Relaxed structures from a DFT study of a Si vacancy near the interface of HfO2 on Si(001)

They can include metastable forms and reference structures, such as a clean host or a free molecule. Learned potentials proposed many of the starting structures, and made any amorphous part.

A periodic cell (H4Hf39O90Si103, charge +2), relaxed in r2SCAN:
236
Lattice="10.8885 0 0 0 10.8885 0 -0.3885 -0.5417 31.6355" pbc="T T T"
O 6.611 9.673 0.125
O 1.53 9.423 0.197
O 1.23 4.173 0.321
Si 7.696 8.438 0.402
Si 0.296 10.487 0.379
Si 5.515 10.829 0.542
Si 2.436 3.087 0.555
Si 0.017 5.222 0.645
Si 5.866 4.979 0.741
Si 2.535 8.248 0.737
Si 7.544 3.224 0.781
Si 1.284 1.336 1.704
Si 9.439 9.47 1.697
Si 6.766 6.841 1.921
Si 6.626 1.417 1.976
Si 4.025 4.1 1.952
Si 9.366 4.077 1.976
Si 1.202 6.786 1.964
Si 4.047 9.599 1.957
Si 8.346 0.217 2.943
Si 2.588 0.042 3.217
Si 10.77 2.622 3.16
Si 5.28 8.075 3.222
Si 10.7 8.172 3.24
Si 2.636 5.461 3.269
Si 8.087 5.495 3.334
Si 5.268 2.707 3.37
Si 9.429 1.339 4.644
Si 1.237 4.038 4.553
Si 6.666 4.11 4.632
Si 1.207 9.543 4.559
Si 3.947 1.296 4.662
Si 3.951 6.814 4.68
Si 9.36 6.89 4.672
Si 8.02 2.707 5.948
Si 10.755 5.426 5.949
Si 5.317 -0.089 5.987
Si 10.752 -0.041 5.978
Si 2.562 2.699 5.997
Si 5.294 5.428 6.01
Si 2.538 8.172 5.955
Si 7.91 8.238 5.952
Si 1.195 1.343 7.328
Si 6.676 1.306 7.304
Si 3.92 4.061 7.349
Si 9.389 4.066 7.294
Si 1.211 6.776 7.325
Si 6.637 6.83 7.321
Si 3.932 9.479 7.317
Si 9.324 9.526 7.315
Si 8.033 5.441 8.632
Si 2.568 -0.011 8.655
Si 8.006 -0.019 8.722
Si 5.281 2.674 8.676
Si 10.729 2.713 8.677
Si 2.561 5.422 8.716
Si 5.264 8.135 8.703
Si 10.698 8.125 8.663
Si 3.902 1.321 10.038
Si 9.378 1.364 10.041
Si 6.668 4.082 9.981
Si 9.358 6.762 10.044
Si 1.207 9.5 9.991
Si 1.19 4.05 10.063
Si 3.935 6.772 10.071
Si 6.61 9.498 10.057
Si -0.124 -0.005 11.355
Si 5.231 -0.036 11.413
Si 2.548 2.676 11.421
Si 8.024 2.757 11.364
Si 5.305 5.386 11.395
Si 10.724 5.412 11.428
Si 2.552 8.149 11.382
Si 7.948 8.087 11.388
Si 6.582 1.434 12.643
Si 9.359 9.493 12.601
Si 3.942 4.029 12.747
Si 1.239 6.769 12.745
Si 1.196 1.319 12.811
Si 9.364 4.061 12.812
Si 6.623 6.72 12.823
Si 3.874 9.484 12.804
Si 7.985 0.044 13.819
Si 10.685 8.145 13.975
Si 2.644 5.41 14.111
Si 2.538 -0.036 14.211
Si -0.132 2.721 14.181
Si 5.271 2.691 14.156
Si 7.989 5.362 14.226
Si 5.208 8.075 14.151
Si 6.671 9.59 15.15
Si 9.23 1.318 15.311
Si 9.459 6.761 15.421
Si 1.115 9.413 15.444
Si 1.304 4.086 15.522
Si 3.956 1.299 15.576
Si 6.591 4.014 15.628
Si 3.915 6.72 15.654
Si 8.091 8.331 16.437
Si 10.31 10.59 16.558
Si 0.327 5.859 16.722
Si 1.973 7.612 16.672
Si 5.539 -0.028 16.756
Si 7.673 2.279 16.809
Si 2.896 2.953 16.902
Si 5.13 5.193 17.113
O 9.16 9.474 17.19
O 6.627 1.089 17.333
O 6.946 7.638 17.315
O 4.013 4.011 17.574
O 10.56 0.42 18.015
H 8.376 2.818 17.997
O 4.976 9.873 17.953
H 2.147 8.042 18.076
O -0.033 5.397 18.223
O 2.336 2.309 18.294
O 5.718 5.746 18.537
Hf 5.946 7.981 19.036
Hf 9.2 10.211 19.296
O 7.69 8.962 19.395
Hf 0.964 1.375 19.456
O 1.633 10.267 19.522
O 3.874 7.857 19.562
Hf 3.635 9.967 19.689
O 10.544 2.817 19.778
O 8.539 6.132 19.826
O 8.052 0.873 19.868
O 4.291 1.029 19.927
O 5.939 2.989 19.999
Hf 10.074 4.836 19.955
Hf 3.91 3.139 20.183
O 10.089 8.715 20.276
Hf 6.792 4.933 20.427
O 2.443 4.523 20.471
O 8.465 3.753 20.636
O 5.451 9.691 20.601
O 10.454 0.353 20.776
Hf 6.212 0.864 20.753
O 6.486 7.117 20.754
O 4.778 5.029 21.035
O 2.054 1.938 21.063
Hf 3.292 6.577 21.112
Hf 8.364 7.823 21.156
Hf 9.17 1.989 21.363
O 0.309 5.247 21.527
Hf 0.818 9.543 21.454
O 1.478 7.612 21.564
O 2.906 10.046 21.621
O 7.581 9.873 21.876
O 7.266 1.925 22.155
O 4.032 2.838 22.224
Hf 1.618 3.773 22.264
O 4.369 7.635 22.307
O 9.094 6.309 22.397
O 6.861 4.915 22.477
O 5.22 0.432 22.629
O -0.264 2.793 22.551
Hf 3.181 0.847 22.715
Hf 5.662 9.062 22.716
O 10.123 8.696 22.816
O 2.999 5.392 22.914
Hf 0.115 6.73 22.979
Hf 4.986 4.486 23.203
O 7.382 7.939 23.249
O 1.01 -0.316 23.272
O 9.168 0.75 23.387
O 2.001 2.214 23.662
Hf 8.581 9.728 23.697
O 0.819 5.003 24.037
Hf 7.785 5.983 23.995
Hf 0.17 1.441 24.071
Hf 6.759 1.471 24.062
O 1.592 7.682 24.33
O 5.998 3.239 24.4
O 6.626 10.337 24.446
O 3.265 -0.286 24.465
O 5.67 5.965 24.491
O 4.933 8.546 24.723
O 9.886 6.627 24.821
Hf 2.578 5.939 24.915
O 3.624 4.183 25.066
O 8.503 4.391 25.182
Hf 1.616 9.549 25.197
O 0.202 2.819 25.527
O 5.084 1.327 25.55
O 7.967 1.494 25.747
Hf 10.463 4.759 25.736
O 8.83 9.581 25.688
O 0.696 0.365 25.789
Hf 4.791 10.251 25.823
O 7.593 6.985 25.856
Hf 5.613 7.214 26.078
Hf 4.329 2.958 26.4
O 1.361 5.572 26.511
O 3.607 6.761 26.485
Hf 9.357 7.73 26.542
O 0.31 8.671 26.719
O 3.051 9.396 26.711
Hf 7.734 3.282 26.807
O 5.87 4.186 26.888
O 6.191 9.174 27.027
Hf 7.978 -0.126 27.265
Hf 0.435 1.795 27.341
O 2.455 2.663 27.339
O 9.714 3.344 27.341
O 9.863 5.955 27.496
O 4.437 0.316 27.906
O 9.789 0.45 27.862
O 7.065 1.712 27.987
Hf 2.221 6.576 28.068
O 6.011 6.734 28.131
O 8.852 8.85 28.204
O 1.402 0.165 28.525
Hf -0.111 9.663 28.635
Hf 3.063 9.852 28.644
O 7.771 4.332 28.726
O 3.601 5.274 28.725
O 4.681 2.947 28.768
Hf 5.791 4.874 28.865
Hf 10.012 4.58 29.001
O 1.631 8.377 28.957
O 6.943 -0.43 29.141
O 0.469 2.923 29.094
Hf 6.403 8.496 29.123
Hf 5.592 1.147 29.235
Hf 2.446 3.579 29.151
O 1.125 5.306 29.181
O 4.471 8.669 29.42
O 7.492 7.414 30.518
O 10.258 10.144 30.524
O 2.757 2.413 30.75
O 5.395 4.856 30.83
O 4.673 0.231 30.861
O 9.757 5.088 30.927
H 7.389 2.271 30.975
H 2.845 7.04 31.241

A periodic cell (H4Hf39O90Si103, charge +1, net moment 1 μB), relaxed in r2SCAN:
236
Lattice="10.8885 0 0 0 10.8885 0 -0.3885 -0.5417 31.6355" pbc="T T T"
O 1.414 9.332 0.104
H 7.272 2.047 0.192
O 1.197 4.101 0.244
Si 7.836 8.318 0.377
Si 0.219 10.427 0.394
Si 2.413 3.02 0.541
Si 2.397 8.124 0.641
Si 10.791 5.035 0.653
Si 5.888 4.934 0.759
Si 7.189 2.997 1.351
Si 1.289 1.271 1.668
Si 4.041 9.407 1.712
Si 9.426 9.457 1.731
Si 3.989 4.12 1.887
Si 1.102 6.668 1.91
Si 6.822 6.76 1.869
Si 9.281 3.886 2.037
Si 2.733 -0.008 3.054
Si 5.508 2.788 3.102
Si 10.824 2.558 3.189
Si 2.611 5.446 3.233
Si 5.394 8.114 3.152
Si 10.75 8.149 3.215
Si 8.148 10.822 3.164
Si 8.188 5.506 3.33
Si 4.14 1.322 4.43
Si 1.295 3.992 4.526
Si 1.319 9.537 4.467
Si 6.76 9.486 4.503
Si 9.453 1.273 4.569
Si 6.733 4.138 4.594
Si 3.995 6.804 4.554
Si 9.51 6.825 4.679
Si 2.724 2.664 5.836
Si -0.05 -0.057 5.908
Si 5.405 -0.045 5.868
Si 8.092 2.694 5.889
Si -0.025 5.378 5.929
Si 5.342 5.45 5.944
Si 2.629 8.165 5.885
Si 8.083 8.162 5.947
Si 1.321 1.335 7.221
Si 4.007 9.511 7.235
Si 6.731 1.328 7.262
Si 3.998 4.046 7.276
Si 9.456 4.045 7.256
Si 1.304 6.772 7.282
Si 6.718 6.803 7.289
Si 9.457 9.503 7.297
Si 2.644 -0.031 8.594
Si 8.083 -0.025 8.65
Si -0.058 2.691 8.596
Si 5.36 2.679 8.634
Si 8.09 5.415 8.601
Si -0.092 8.114 8.643
Si 5.339 8.149 8.626
Si 2.643 5.405 8.658
Si 3.963 1.321 9.988
Si 9.459 1.354 9.976
Si 1.255 4.044 10.012
Si 6.731 4.073 9.962
Si 9.426 6.749 10.005
Si 4.011 6.776 10.01
Si 1.288 9.499 9.962
Si 6.681 9.499 10.003
Si -0.064 -0.015 11.315
Si 8.094 2.738 11.321
Si 2.625 8.141 11.343
Si 8.008 8.081 11.34
Si 5.292 -0.038 11.365
Si 2.607 2.669 11.375
Si -0.106 5.398 11.388
Si 5.368 5.39 11.358
Si 6.64 1.425 12.611
Si 9.407 9.494 12.564
Si 3.99 4.03 12.71
Si 1.294 6.767 12.709
Si 1.249 1.32 12.775
Si 9.418 4.052 12.781
Si 6.677 6.722 12.788
Si 3.935 9.48 12.771
Si 8.025 0.028 13.795
Si -0.158 8.145 13.938
Si 5.315 2.688 14.123
Si 2.686 5.401 14.083
Si 5.259 8.069 14.124
Si 2.585 -0.039 14.18
Si -0.083 2.712 14.154
Si 8.034 5.356 14.192
Si 6.705 9.585 15.142
Si 9.268 1.312 15.283
Si 9.496 6.767 15.387
Si 1.15 9.417 15.419
Si 1.34 4.087 15.508
Si 3.991 1.302 15.562
Si 6.625 4.016 15.608
Si 3.952 6.716 15.628
Si 8.126 8.327 16.421
Si 10.339 10.59 16.541
Si 2.008 7.613 16.644
Si 5.571 -0.027 16.746
Si 0.356 5.867 16.696
Si 7.708 2.275 16.776
Si 2.926 2.957 16.894
Si 5.156 5.192 17.1
O 9.188 9.475 17.197
O 6.668 1.083 17.328
O 7.002 7.645 17.342
O 4.041 4.011 17.595
O 10.568 0.435 18.007
H 8.41 2.811 17.969
H 2.179 8.049 18.048
O 5.005 9.886 17.973
O -0.035 5.427 18.207
O 2.353 2.332 18.306
O 5.73 5.76 18.538
Hf 5.943 7.999 19.009
Hf 9.189 10.238 19.273
Hf 0.951 1.401 19.435
O 7.66 9.011 19.422
O 1.625 10.293 19.533
O 3.867 7.881 19.576
Hf 3.63 9.99 19.685
O 10.53 2.844 19.776
O 8.532 6.177 19.847
O 8.035 0.891 19.88
O 4.276 1.055 19.944
Hf 10.059 4.868 19.922
O 5.912 3.022 20.022
Hf 3.883 3.169 20.164
O 10.06 8.75 20.28
Hf 6.762 4.969 20.427
O 2.41 4.554 20.475
O 8.441 3.789 20.618
O 5.414 9.726 20.642
O 10.437 0.385 20.768
Hf 6.196 0.882 20.766
O 6.462 7.147 20.752
O 4.743 5.069 21.038
O 2.028 1.966 21.062
Hf 3.269 6.611 21.116
Hf 8.331 7.858 21.158
Hf 9.147 2.027 21.343
Hf 0.796 9.577 21.447
O 0.261 5.28 21.52
O 1.443 7.643 21.578
O 2.885 10.078 21.628
O 7.513 9.929 21.92
O 7.249 1.962 22.16
O 3.993 2.88 22.226
Hf 1.583 3.805 22.254
O 4.337 7.663 22.329
O 9.038 6.351 22.425
O 10.594 2.82 22.547
O 6.811 4.956 22.49
O 5.191 0.489 22.657
Hf 3.15 0.889 22.707
Hf 5.61 9.104 22.747
O 10.072 8.732 22.821
O 2.954 5.423 22.925
Hf 0.065 6.759 22.977
Hf 4.937 4.521 23.216
O 0.979 -0.297 23.276
O 7.325 7.984 23.28
O 9.141 0.772 23.399
O 1.965 2.243 23.661
Hf 8.539 9.762 23.711
O 0.76 5.04 24.036
Hf 7.704 6.028 24.008
Hf 0.136 1.464 24.057
Hf 6.702 1.51 24.052
O 5.969 3.277 24.411
O 1.536 7.709 24.352
O 3.231 -0.259 24.472
O 5.594 6.011 24.517
O 6.564 10.385 24.497
O 9.82 6.664 24.83
O 4.885 8.57 24.773
Hf 2.528 5.957 24.929
O 3.56 4.201 25.083
O 8.44 4.432 25.169
Hf 1.578 9.582 25.19
O 0.141 2.84 25.518
O 5.024 1.378 25.61
O 7.908 1.534 25.743
Hf 10.393 4.775 25.733
O 8.759 9.593 25.709
O 0.641 0.384 25.788
O 7.511 6.983 25.919
Hf 4.752 10.292 25.858
Hf 5.54 7.256 26.144
Hf 4.238 2.991 26.459
O 1.297 5.563 26.504
O 3.536 6.769 26.531
Hf 9.31 7.732 26.524
O 0.224 8.701 26.743
O 3.006 9.424 26.718
Hf 7.621 3.35 26.787
O 5.763 4.285 26.881
O 6.136 9.225 27.068
Hf 7.87 -0.044 27.216
Hf 0.333 1.821 27.324
O 9.619 3.346 27.317
O 2.353 2.664 27.359
O 9.807 5.972 27.487
O 9.71 0.423 27.855
O 4.381 0.313 27.994
O 6.982 1.775 27.977
Hf 2.112 6.535 28.093
O 8.696 8.795 28.249
O 5.87 6.887 28.294
O 1.332 0.154 28.542
Hf 2.949 9.889 28.636
O 4.601 2.968 28.73
O 7.687 4.4 28.654
Hf -0.201 9.678 28.665
O 3.505 5.272 28.785
Hf 5.694 4.929 28.88
O 1.607 8.367 28.927
Hf 9.903 4.566 29.005
O 6.921 -0.36 29.132
O 0.361 2.897 29.082
Hf 2.334 3.553 29.196
O 1.009 5.28 29.183
Hf 6.77 8.507 29.192
Hf 5.541 1.198 29.3
O 4.372 8.979 29.9
O 7.813 7.334 30.483
O 10.182 10.134 30.515
O 2.704 2.317 30.699
O 5.508 4.743 30.81
O 9.646 4.923 30.927
O 4.848 0.328 31.016
H 2.61 6.891 31.097
Si 4.805 9.638 31.384
O 6.334 8.969 31.457

A periodic cell (H4Hf39O90Si103, charge +1, net moment 1 μB), relaxed in r2SCAN:
236
Lattice="10.8885 0 0 0 10.8885 0 -0.3885 -0.5417 31.6355" pbc="T T T"
O 1.668 9.515 0.058
O 1.315 4.209 0.261
Si 0.337 10.446 0.341
Si 2.45 3.052 0.585
Si 0.084 5.244 0.631
Si 7.524 8.739 0.64
Si 2.635 8.335 0.675
Si 5.982 4.949 0.809
Si 5.947 10.668 0.821
Si 7.625 3.121 1.016
Si 9.589 9.353 1.615
Si 1.238 1.33 1.71
Si 4.074 4.085 1.939
Si 1.282 6.846 1.892
Si 4.122 9.627 1.932
Si 9.443 4.146 2.029
Si 6.779 6.885 1.958
Si 6.825 1.306 2.395
Si 2.629 0.089 3.193
Si 10.696 2.576 3.198
Si 2.668 5.484 3.24
Si 10.768 8.175 3.237
Si 5.422 8.265 3.309
Si 5.284 2.735 3.437
Si 8.135 5.573 3.364
O 7.765 0.419 3.732
Si 1.221 9.607 4.539
Si 9.168 1.308 4.578
Si 1.205 4.067 4.551
Si 6.782 9.81 4.597
Si 3.866 1.416 4.702
Si 6.669 4.204 4.654
Si 3.958 6.907 4.653
Si 9.456 6.912 4.7
Si 10.655 0.007 5.896
Si 8.084 8.346 5.947
Si 5.294 0.089 5.996
Si 2.526 2.797 6.007
Si 7.997 2.793 5.986
Si 5.29 5.537 6.004
Si 10.796 5.473 5.96
Si 2.546 8.246 5.953
Si 1.121 1.42 7.274
Si 9.402 4.142 7.306
Si 1.234 6.845 7.34
Si 6.659 6.949 7.278
Si 3.928 9.57 7.309
Si 6.646 1.435 7.37
Si 3.923 4.148 7.354
Si 9.401 9.593 7.397
Si 2.529 0.059 8.609
Si 8.025 5.54 8.608
Si 8.002 0.057 8.724
Si 5.272 2.781 8.715
Si 10.713 2.774 8.683
Si 2.575 5.496 8.726
Si 5.275 8.226 8.68
Si 10.742 8.188 8.708
Si 3.865 1.395 10.021
Si 6.67 4.186 9.989
Si 1.23 9.576 10.012
Si 9.368 1.431 10.054
Si 1.189 4.113 10.061
Si 9.361 6.826 10.051
Si 3.953 6.853 10.066
Si 6.61 9.57 10.059
Si 5.208 0.033 11.393
Si -0.128 0.056 11.36
Si 2.535 2.739 11.423
Si 8.012 2.832 11.361
Si 5.309 5.468 11.405
Si 10.717 5.466 11.426
Si 2.569 8.219 11.386
Si 7.943 8.15 11.388
Si 6.566 1.499 12.628
Si 9.353 9.555 12.602
Si 3.937 4.093 12.742
Si 1.24 6.829 12.736
Si 1.186 1.382 12.818
Si 9.36 4.117 12.817
Si 6.622 6.788 12.835
Si 3.878 9.545 12.81
Si 7.969 0.105 13.805
Si 10.678 8.194 13.967
Si 5.257 2.744 14.148
Si 2.637 5.465 14.109
Si 2.528 0.018 14.207
Si -0.144 2.773 14.191
Si 7.984 5.413 14.226
Si 5.203 8.133 14.159
Si 6.669 9.644 15.148
Si 9.214 1.365 15.313
Si 9.46 6.804 15.418
Si 1.108 9.459 15.436
Si 1.301 4.135 15.526
Si 3.949 1.343 15.574
Si 6.584 4.056 15.622
Si 3.909 6.768 15.659
Si 8.079 8.365 16.42
Si 10.295 -0.264 16.542
Si 0.326 5.904 16.726
Si 1.966 7.661 16.672
Si 5.529 0.01 16.752
Si 7.655 2.318 16.811
Si 2.891 2.991 16.9
Si 5.123 5.226 17.107
O 9.15 9.504 17.184
O 6.605 1.134 17.345
O 6.933 7.668 17.297
O 4.01 4.043 17.59
O 4.969 9.897 17.945
O 10.55 0.439 18.009
H 8.352 2.861 18.003
H 2.131 8.103 18.073
O -0.031 5.43 18.229
O 2.341 2.338 18.3
O 5.728 5.765 18.534
Hf 5.948 7.985 19.027
Hf 9.198 10.206 19.283
Hf 0.96 1.373 19.435
O 7.697 8.95 19.388
O 1.627 10.267 19.503
O 3.872 7.851 19.553
Hf 3.628 9.958 19.666
O 10.539 2.816 19.764
O 8.53 6.127 19.814
O 8.044 0.862 19.854
O 4.268 1.027 19.922
Hf 10.069 4.834 19.941
O 5.927 2.981 19.987
Hf 3.89 3.141 20.144
O 10.093 8.705 20.258
Hf 6.785 4.935 20.412
O 2.43 4.52 20.459
O 8.456 3.747 20.613
O 5.45 9.694 20.582
Hf 6.197 0.881 20.728
O 10.449 0.347 20.765
O 6.485 7.123 20.756
O 2.036 1.93 21.048
O 4.769 5.022 21.011
Hf 3.283 6.563 21.097
Hf 8.372 7.812 21.152
Hf 9.166 1.986 21.34
Hf 0.811 9.525 21.434
O 0.303 5.225 21.521
O 1.469 7.594 21.551
O 2.896 10.033 21.6
O 7.593 9.832 21.866
O 7.273 1.913 22.134
O 4.007 2.834 22.191
Hf 1.616 3.751 22.253
O 4.361 7.619 22.286
O 9.087 6.282 22.387
O -0.274 2.772 22.543
O 6.85 4.905 22.458
O 5.225 0.437 22.604
Hf 3.188 0.84 22.68
Hf 5.668 9.034 22.687
O 10.111 8.662 22.801
O 2.996 5.365 22.91
Hf 0.113 6.699 22.974
Hf 4.979 4.456 23.184
O 0.981 -0.355 23.26
O 7.377 7.91 23.253
O 9.141 0.733 23.406
O 1.994 2.183 23.642
Hf 8.577 9.696 23.691
Hf 6.778 1.445 24.044
O 0.812 4.968 24.03
Hf 7.779 5.951 23.989
Hf 0.164 1.414 24.058
O 5.988 3.191 24.338
O 1.593 7.635 24.317
O 3.265 -0.299 24.42
O 6.601 10.31 24.411
O 5.658 5.923 24.483
O 4.922 8.501 24.688
O 9.87 6.582 24.807
Hf 2.573 5.884 24.917
O 3.621 4.131 25.087
O 8.485 4.351 25.181
Hf 1.599 9.516 25.159
O 0.201 2.787 25.516
O 5.101 1.301 25.603
Hf 10.447 4.719 25.732
O 8.783 9.539 25.68
O 0.703 0.343 25.768
O 7.942 1.462 25.763
Hf 4.788 10.216 25.773
O 7.578 6.941 25.861
Hf 5.595 7.174 26.064
Hf 4.305 2.906 26.452
O 1.354 5.512 26.507
O 3.595 6.714 26.498
Hf 9.355 7.692 26.531
O 0.287 8.66 26.646
O 3.054 9.379 26.652
Hf 7.723 3.251 26.832
O 5.856 4.129 26.891
O 6.129 9.127 26.977
Hf 7.973 -0.141 27.252
Hf 0.425 1.758 27.335
O 9.715 3.302 27.332
O 2.438 2.62 27.377
O 9.868 5.917 27.49
O 9.784 0.407 27.839
O 4.424 0.292 28.024
O 7.088 1.696 28.044
Hf 2.207 6.484 28.079
O 5.962 6.683 28.144
O 8.864 8.789 28.194
O 1.384 0.121 28.495
Hf -0.141 9.617 28.634
Hf 3.014 9.815 28.574
O 7.776 4.319 28.711
O 4.688 2.89 28.802
O 3.594 5.201 28.778
Hf 5.764 4.8 28.894
O 1.605 8.302 28.878
Hf 10.003 4.528 29.006
O 6.963 -0.486 29.064
O 0.447 2.851 29.108
Hf 6.309 8.478 29.059
Hf 2.426 3.492 29.214
O 1.114 5.226 29.184
Hf 5.656 1.088 29.336
O 4.437 8.758 29.509
O 10.27 10.143 30.489
O 7.203 7.816 30.7
O 2.763 2.268 30.772
O 5.556 4.736 30.861
O 9.773 5.057 30.916
O 5.297 0.227 31.166
H 7.483 2.103 31.235
H 2.91 7.053 31.199

A periodic cell (H4Hf39O90Si103), relaxed in r2SCAN:
236
Lattice="10.8885 0 0 0 10.8885 0 -0.3885 -0.5417 31.6355" pbc="T T T"
H 6.963 2.123 0.069
O 1.345 9.288 0.132
O 1.135 4.095 0.255
Si 7.823 8.387 0.429
Si 0.175 10.414 0.427
Si 2.383 3.058 0.568
Si 10.732 5.026 0.673
Si 2.317 8.072 0.668
Si 5.839 4.998 0.762
Si 7.051 2.992 1.338
Si 1.266 1.276 1.662
Si 3.99 9.346 1.7
Si 9.369 9.53 1.807
Si 3.934 4.202 1.893
Si 6.792 6.797 1.882
Si 9.199 3.835 1.994
Si 1.022 6.649 1.955
Si 2.705 -0.019 3.033
Si 7.921 0.145 2.956
Si 5.424 2.828 3.087
Si 10.759 2.531 3.183
Si 5.382 8.139 3.183
Si 10.688 8.162 3.213
Si 2.553 5.468 3.266
Si 8.151 5.488 3.303
Si 4.114 1.313 4.41
Si 6.809 9.551 4.442
Si 9.365 1.195 4.508
Si 1.247 3.972 4.518
Si 1.291 9.525 4.46
Si 6.705 4.128 4.585
Si 3.973 6.814 4.562
Si 9.476 6.805 4.669
Si 5.407 -0.051 5.835
Si 2.689 2.646 5.82
Si 10.798 -0.051 5.878
Si 8.084 2.672 5.857
Si -0.053 5.37 5.924
Si 5.321 5.444 5.938
Si 2.608 8.171 5.888
Si 8.043 8.163 5.91
Si 1.289 1.319 7.208
Si 6.712 1.329 7.244
Si 9.427 4.032 7.243
Si 4 9.521 7.219
Si 3.973 4.032 7.259
Si 1.284 6.767 7.274
Si 6.702 6.804 7.273
Si 9.438 9.486 7.27
Si 2.63 -0.03 8.583
Si 8.07 -0.032 8.626
Si -0.076 2.685 8.585
Si 5.345 2.675 8.623
Si 2.628 5.399 8.646
Si 8.07 5.412 8.589
Si 5.324 8.149 8.613
Si 10.777 8.112 8.632
Si 3.952 1.316 9.981
Si 9.446 1.343 9.965
Si 1.243 4.036 10.002
Si 6.718 4.069 9.954
Si 9.414 6.742 9.995
Si 4.001 6.771 9.998
Si 1.279 9.493 9.952
Si 6.673 9.496 9.991
Si -0.07 -0.019 11.308
Si 8.086 2.733 11.313
Si 2.619 8.137 11.336
Si 8.003 8.079 11.332
Si 5.289 -0.041 11.357
Si 2.6 2.667 11.369
Si -0.112 5.395 11.38
Si 5.361 5.389 11.352
Si 6.64 1.42 12.608
Si 9.406 9.488 12.561
Si 3.986 4.027 12.707
Si 1.292 6.762 12.704
Si 1.246 1.316 12.771
Si 9.416 4.047 12.775
Si 6.675 6.721 12.784
Si 3.935 9.476 12.765
Si 8.03 0.026 13.796
Si -0.155 8.142 13.938
Si 5.317 2.687 14.12
Si 2.688 5.4 14.083
Si 5.264 8.07 14.124
Si 2.588 -0.041 14.176
Si -0.08 2.711 14.154
Si 8.038 5.356 14.188
Si 6.715 9.583 15.147
Si 9.277 1.308 15.288
Si 9.505 6.763 15.392
Si 1.157 9.414 15.419
Si 1.347 4.084 15.513
Si 3.998 1.298 15.563
Si 6.632 4.015 15.604
Si 3.96 6.714 15.629
Si 8.144 8.331 16.427
Si 2.018 7.612 16.648
Si 10.357 10.593 16.55
Si 0.367 5.864 16.705
Si 5.582 -0.027 16.75
Si 7.716 2.277 16.776
Si 2.94 2.956 16.898
Si 5.17 5.194 17.104
O 9.206 9.477 17.207
O 6.675 1.088 17.333
O 7.023 7.648 17.352
O 4.056 4.012 17.596
O 10.599 0.431 18.02
H 8.418 2.815 17.969
O 5.025 9.888 17.983
H 2.196 8.047 18.052
O -0.013 5.428 18.221
O 2.371 2.332 18.312
O 5.75 5.759 18.542
Hf 5.972 8.005 19.02
Hf 9.223 10.236 19.291
O 7.695 9.009 19.43
Hf 0.985 1.402 19.454
O 3.897 7.888 19.595
O 1.66 10.296 19.556
Hf 3.665 9.996 19.706
O 10.567 2.847 19.794
O 8.072 0.895 19.886
O 4.311 1.063 19.948
Hf 10.099 4.873 19.947
O 8.57 6.177 19.867
O 5.946 3.025 20.039
Hf 3.915 3.173 20.191
O 10.094 8.754 20.309
Hf 6.8 4.974 20.437
O 2.446 4.56 20.496
O 8.48 3.791 20.634
O 5.456 9.734 20.652
O 10.471 0.388 20.786
Hf 6.232 0.892 20.772
O 6.497 7.147 20.753
O 2.065 1.97 21.08
O 4.781 5.072 21.054
Hf 3.312 6.621 21.143
Hf 8.361 7.865 21.18
Hf 9.188 2.028 21.36
O 0.302 5.287 21.547
Hf 0.834 9.587 21.481
O 1.487 7.652 21.605
O 2.927 10.085 21.65
O 7.569 9.925 21.926
O 7.292 1.958 22.166
O 4.026 2.889 22.247
Hf 1.624 3.813 22.281
O 4.386 7.672 22.346
O 9.09 6.366 22.446
O 6.857 4.983 22.493
O -0.255 2.821 22.568
O 5.228 0.495 22.664
Hf 3.184 0.892 22.74
Hf 5.655 9.122 22.766
O 10.127 8.745 22.853
O 2.999 5.43 22.95
Hf 0.114 6.771 23.009
Hf 4.991 4.53 23.233
O 1.028 -0.274 23.295
O 7.367 7.987 23.284
O 9.176 0.781 23.426
O 2.004 2.257 23.687
Hf 8.581 9.766 23.737
Hf 7.761 6.034 24.028
Hf 0.177 1.47 24.087
Hf 6.755 1.512 24.067
O 0.808 5.047 24.064
O 6.053 3.295 24.386
O 1.59 7.724 24.384
O 3.267 -0.248 24.502
O 5.645 6.018 24.536
O 6.616 10.38 24.486
O 4.917 8.596 24.786
O 9.873 6.675 24.857
Hf 2.578 5.965 24.96
O 3.62 4.207 25.117
O 8.489 4.441 25.199
Hf 1.641 9.583 25.263
O 0.19 2.85 25.545
O 5.062 1.401 25.568
O 8.821 9.615 25.732
O 0.688 0.388 25.819
O 7.941 1.52 25.777
Hf 10.442 4.792 25.766
O 7.568 7.02 25.906
Hf 4.793 10.318 25.883
Hf 5.594 7.28 26.145
Hf 4.272 2.977 26.488
O 1.345 5.598 26.537
O 3.583 6.81 26.539
Hf 9.353 7.757 26.565
Hf 7.674 3.335 26.812
O 0.292 8.688 26.792
O 3.059 9.482 26.795
O 5.813 4.24 26.894
O 6.191 9.243 27.073
Hf 7.929 -0.061 27.282
O 9.669 3.356 27.341
Hf 0.385 1.835 27.358
O 2.397 2.677 27.388
O 9.835 5.985 27.508
O 4.462 0.361 27.933
O 9.773 0.439 27.89
O 7.02 1.761 28.016
Hf 2.179 6.596 28.12
O 5.972 6.853 28.24
O 8.738 8.83 28.265
O 1.408 0.187 28.591
O 7.732 4.386 28.677
Hf -0.111 9.7 28.712
O 4.645 2.971 28.768
O 3.555 5.296 28.764
Hf 3.072 9.97 28.755
Hf 5.747 4.929 28.89
Hf 9.95 4.588 29.029
O 1.705 8.439 28.982
O 0.409 2.935 29.102
O 6.921 -0.364 29.184
Hf 2.374 3.602 29.216
O 1.055 5.332 29.196
Hf 6.746 8.493 29.219
Hf 5.57 1.204 29.33
O 4.5 8.683 29.81
O 7.77 7.368 30.529
O 10.191 10.148 30.529
O 4.41 0.07 30.674
O 2.723 2.406 30.74
O 5.49 4.821 30.808
O 9.642 4.965 30.93
H 2.526 6.841 31.118
Si 4.717 9.458 31.305
O 6.317 9.058 31.493
